Simulation summary

LaRh₂SiZn (P4/nmm), neutral H interstitial (Hᵢ), 30-atom host supercell; r²SCAN+rVV10+SOC; mean density of states in a window of roughly ±0.4 eV centred on E_F: 0.411 states/eV per atom
Mn5B3 (Fmmm); GGA-PBEsol (remark: doubtful: it relaxed to a cell whose proportions differ from the given one's by over 8%); mean density of states in a window of roughly ±0.4 eV centred on E_F: 0.857 states/eV per atom; spin polarization ratio near the Fermi energy: 31.51 %; largest on-site spin moment: 1.342 μB
Y2NbIr3 (P63/mmc); HSE; mean density of states in a window of roughly ±0.4 eV centred on E_F: 0.521 states/eV per atom
hexagonal B₂Hf, F at the B position (F_B), sublattice concentration 1/16; HSE; mean density of states in a window of roughly ±0.4 eV centred on E_F: 0.140 states/eV per atom